DFT results

Calculations on a single Pt adatom on Ta(110) under 3% of biaxial tension with r2SCAN+rVV10 (remark: the program warned about an electronic state) yield a shortest distance to an Ta atom at the transition state of the lowest-barrier hop of 2.48 Å, a h_TS of the easiest hop (zero at the clean surface's outermost atom) of 1.89 Å, a Bader charge at the transition state for the most favourable hop of -1.04 e and an abs(μ_spin) on the adatom (Hirshfeld, easiest-hop saddle) of 0.00 μB.